DFT results

crystal & system & functional & remark & result \\
\hline
transition-state structure for F diffusing into IrSi(011) (Si termination) & b < a < c, 1.3×10¹⁴ F atoms/cm², connecting the best site in the top 2.15 Å with the best site 2.15 to 4.3 Å down & rev-vdW-DF2 & a whole plane shifted sideways, so it may depend on the slab's size & F local-mode frequency, lower of two normal to the migration path, host frozen 380 1/cm; F vib. freq. (fixed host, higher of 2 modes ⊥ to path) 434 1/cm \\
added fluorine atom in amorphous Ti$_{47}$N$_{33}$O$_{20}$ & in one simulation cell, at the highest saddle point of the most favorable long-range diffusion path, 1.93, 1.98 and 2.41 Å from neighboring Ti atoms & r²SCAN & a learned potential made the glass; no mode is imaginary here, as the unstable one also moves the host & ν$_{min}$ of the three F modes (host fixed) 181 1/cm; vibrational wavenumber of F in the frozen host (intermediate of three modes) 259 1/cm; fluorine vibrational wavenumber in the fixed host (highest of three modes) 612 1/cm \\